Calculated properties

1. WMo3Te7S in Pm: DFT (LDA) (remark: doubtful: it includes the strain energy of another functional's geometry) energy of mixing from WMo3Te8 and WMo3S8 in the Pm structure 30.22 meV/atom